Crystal  Case  Theory  Remark  Binding energy relative to the free atom (positive = bound) [eV]
single Pt atom adsorbed on monolayer 1T-PtSe₂  unreacted with the surface  PBEsol  the same calculation in r2SCAN+rVV10 missed its lab check; rests on an intact structure that is metastable against reacting with the surface; the program warned about an electronic state  3.67
isolated Sn adatom on clean β-Si₃N₄(0001)  unreacted with the surface  HSE06+D3(BJ)//r²SCAN+rVV10  the same calculation in r2SCAN+rVV10 missed its lab check; the surface is metastable, as it has a lower form  4.14
a single Re adatom on bare TiC(100)  unreacted with the surface  r²SCAN+rVV10  this method missed its lab check  4.63
single Co adatom on α-cristobalite SiO2(101) with 4.9 Si-H per nm²  unreacted with the surface  r²SCAN+rVV10  this method missed its lab check; rests on an intact structure that is metastable against reacting with the surface  0.44
a single Ru adatom on bare Ge(100), with buckled dimers (p(2×2))  including any reaction with the surface  rev-vdW-DF2  the same calculation in r2SCAN+rVV10 missed its lab check; an atom lies within the surface; it reacts with the surface, and a lower structure may well be missing  6.84
single Al adatom on one-layer MoTe₂  unreacted with the surface  rev-vdW-DF2  the same calculation in r2SCAN+rVV10 missed its lab check  1.33